Compound & Case & Functional & Remark & Log10 of the rate constant of molecular desorption in s⁻¹ (150 °C) \\
\hline
amorphous SiO2 with 4.1 OH/nm² & RuO4 adsorbed on a full inhibitor layer of 2,2,6,6-tetramethyl-3,5-heptanedione (enol) (bound by Hthd + OH* → C11H19O2* + H2O; 1.4 per nm²), lateral cell area: 1.45 nm² & transition-state theory on rev-vdW-DF2//r2SCAN+rVV10 & not checked against measurements; one patch of a glass that a learned potential made; the reference layer relaxed to a lower form; the slab has a lower form; with estimated vibrations & 12.7 \\